Crystal & Space group & System & Theory & Remark & Isotropic ²⁹Si hyperfine coupling a [MHz] & Axial ²⁹Si hyperfine coupling b (A∥ = a + 2b) [MHz] \\
\hline
beta-Si3N4 & P63/m & interstitial Ta, charge +3, spin 1, about S6 symmetry, nucleus: Si with 4 N at 1.69 to 1.78 Å, 2.86 Å from the atom with the most spin, mean of 6 alike & r2SCAN on HSE06 geometries & the isotropic part lacks core polarization & -3.76 & -0.42 \\
c-Si & - & Ge$_{Si}$-Zn$_{Si}$ associate, charge -1, spin 1/2, about Cs symmetry, nucleus: Si with 4 Si at 2.36 Å, 3.81 Å from the atom with the most spin, mean of 2 alike & DD-PBE0 on HSE06 geometries & sensitive to the k-mesh; the isotropic part lacks core polarization & -15.1 & -4.60 \\
low quartz (SiO$_{2}$) & - & Al$_{Si}$-Cu$_{i}$ associate, charge -1, spin 1/2, about C2 symmetry, nucleus: Si with 4 O at 1.65 to 1.72 Å and 1 Cu at 2.30 Å, 2.3 Å from the atom with the most spin & DFT-HSE06 & this charge is never the stable one; the isotropic part lacks core polarization & -335 & -22.5 \\
4H-SiC & P63mc & Ti on Si's site next to a vacancy of Si, 4H polytype, charge -2, spin 1, on the hexagonal site of Si and the quasi-cubic site of Si, about Cs symmetry, nucleus: Si with 4 C at 1.83 to 1.91 Å, 1.83 Å from the atom with the most spin, mean of 2 alike, the highest in isotropic coupling's size of 3 such & DFT-HSE06 & the isotropic part lacks core polarization & 13.0 & 0.13 \\
sinoite (Si$_{2}$N$_{2}$O) & - & Ti$_{Si}$, charge -1, spin 1/2, about C1 symmetry, nucleus: Si with 1 O at 1.64 Å and 3 N at 1.67 to 1.74 Å, 3.09 Å from the atom with the most spin & r2SCAN on HSE06 geometries & the isotropic part lacks core polarization & -40.6 & -1.84 \\
zinc-blende SiGe & - & V$_{Ge}$, an ordered alloy, charge -1, spin 1/2, about Cs symmetry, nucleus: Si with 4 Ge at 2.40 to 2.43 Å, 7.52 Å from the atom with the most spin & DD-PBE0 on HSE06 geometries & a lower, rearranged state exists; the state is in doubt; the ground state is unsure; the isotropic part lacks core polarization & -20.4 & -4.21 \\
hafnon (HfSiO$_{4}$) & - & V$_{Hf}$-H$_{i}$ associate, charge 0, spin 1/2, about C1 symmetry, nucleus: Si with 4 O at 1.60 to 1.70 Å, 1.7 Å from the atom with the most spin & DD-PBE0 on HSE06 geometries & this charge is never the stable one; the isotropic part lacks core polarization & 32.6 & -0.99 \\